Compound, Symmetry, System, Method, Remark, Result
Fe13Ge3 (iron germanide), Pm-3m, "chromium on the iron site (site 4 of 4), 7.69% Cr-doped", DFT (PBEsol), doubtful, density of states N(E) averaged over approximately E_F ± 0.4 eV 0.914 states/eV per atom; spin polarization near the Fermi level 2.05 %; net spin magnetic moment per cell 20.76 Bohr magnetons; maximum local spin moment 2.403 Bohr magnetons
TlMnSbI6, P312, "neutral hydrogen interstitial, supercell size: 27 atoms, reference: pure elements", MACE-MPA-0 (machine-learned potential), -, formation energy E_f 0.98 eV
CoAu5 intermetallic, -, "(101) thin film, ~11 Å thick ({331} of the parent cubic lattice), outermost Au replaced by Ag", HSE06 hybrid DFT, -, net magnetic moment μ 0.37 μ_B/atom
Rh4PtAl5 intermetallic, P4/mmm, -, BEEF-vdW, -, density of states N(E) averaged over approximately E_F ± 0.2 eV 0.279 states/eV per atom
Cd2Zn2STe3, Pm, -, r2SCAN meta-GGA, -, unit cell dimension a 7.142 angstrom; b lattice parameter 4.350 angstrom; c-axis lattice parameter 7.536 angstrom
MgAl2O4 (magnesium aluminum oxide), Cmcm, "vanadium on the magnesium site, 1 out of 10", MS0, -, net spin magnetic moment per cell 3 Bohr magnetons; maximum local spin moment 2.660 Bohr magnetons
Ni2AgIn intermetallic, P-3m1, "(10-10) slab, film thickness 14.6 Å", DFT-LDA, doubtful: it includes the strain energy of another functional's geometry, E_surf 1.52 J/m2
Pt3S2Se2Te2, C2/m, -, PET-MAD-S 1.6 (machine-learned potential), doubtful: it relaxed to a cell whose proportions differ from the given one's by over 8%, atomic volume 23.8 Å3/atom
2H epsilon-GaSe, -, "rhodium on the gallium site (site 1 of 2), 1 out of 16", DFT (PBEsol), doubtful: it includes the strain energy of another functional's geometry, substitution energy E_sub 1.89 eV
Ba2CuAg3O4 (barium copper silver oxide), C2/m, -, DFT (PBEsol), -, "E_mix (ref. BaAg2O2 and BaCu2O2, both I41/amd) -3.115 meV/atom"
Sc3GaN4 (scandium gallium nitride), C2/m, "(010) slab, film thickness 4.7 Å", r2SCAN meta-GGA, -, E_surf 2.90 J/m2
MgZnO2, P-4m2, "(100) surface, 14.6 Å film", OFR2, -, IP 5.41 eV